WC run on Heusler Co2MnGa, -2% biaxial strain in the (111) plane finished: mean density of states in a window of roughly ±0.2 eV centred on EF = 0.539 states/eV per atom, average band velocity magnitude at EF = 1.924 10⁵ m/s, spin polarization P close to the Fermi level = 78.43 %, maximum local spin moment = 2.573 Bohr magnetons; vs experiment: unstrained Co2MnGa (L21, Fm-3m): ordered moment = 3 μB (for Mn)
LDA+SOC run on Ti6AgAl in P-6m2 (remark: doubtful: the average over energy may be far from the value at the Fermi level itself, and can even change the other way) finished: mean density of states in a window of roughly ±0.2 eV centred on EF = 1.487 states/eV per atom
LAK run on rock-salt LaO in Fm-3m, +3% biaxial strain in the (001) plane, other dimensions held finished: mean density of states in a window of roughly ±0.2 eV centred on EF = 0.556 states/eV per atom, average band velocity magnitude at EF = 6.580 10⁵ m/s, strain energy per atom = 25.67 meV/atom, ⟨σ∥⟩ (tension positive) = 7.405 GPa
DFT (LDA) run on ReNbB2 in Amm2 finished: mean density of states in a window of roughly ±0.2 eV centred on EF = 0.449 states/eV per atom, average band velocity magnitude at EF = 5.647 10⁵ m/s
DFT (LDA) run on MgZrPtAg in F-43m finished: mean density of states in a window of roughly ±0.2 eV centred on EF = 0.668 states/eV per atom, average band velocity magnitude at EF = 4.281 10⁵ m/s
TM run on Ge2Si2C in R3m, +2.4% biaxial strain in the (0001) plane finished: mean density of states in a window of roughly ±0.2 eV centred on EF = 0.109 states/eV per atom
BEEF-vdW run on Mo2Sn3Ge in Fmm2 finished: mean density of states in a window of roughly ±0.2 eV centred on EF = 0.455 states/eV per atom
hybrid DFT (HSE06) run on Mn2FeGe in F-43m finished: mean density of states in a window of roughly ±0.2 eV centred on EF = 0.455 states/eV per atom, spin polarization P close to the Fermi level = -62.46 %, maximum local spin moment = 4.191 Bohr magnetons
DFT (r2SCAN) run on PdTe in R3m finished: mean density of states in a window of roughly ±0.2 eV centred on EF = 0.427 states/eV per atom
r2SCAN+SOC run on Ta2GaC MAX phase in P63/mmc, +2.4% uniaxial strain along [1-100] finished: mean density of states in a window of roughly ±0.2 eV centred on EF = 0.403 states/eV per atom, strain energy per atom = 6.420 meV/atom, stress along the uniaxial loading direction (positive for tension) = 5.883 GPa
DFT (r2SCAN) run on Zr3Au in P4/mmm finished: mean density of states in a window of roughly ±0.2 eV centred on EF = 0.729 states/eV per atom, average band velocity magnitude at EF = 2.989 10⁵ m/s, free-carrier plasma energy averaged over all directions = 3.242 eV, ωp (basal plane) = 3.462 eV, Drude plasma energy ħω_p along the c axis = 2.749 eV, (ρλ)_avg over directions = 19.69 10⁻¹⁶ Ω m²
hybrid DFT (HSE06) run on IrPd3In4 in P4/mmm finished: mean density of states in a window of roughly ±0.2 eV centred on EF = 0.218 states/eV per atom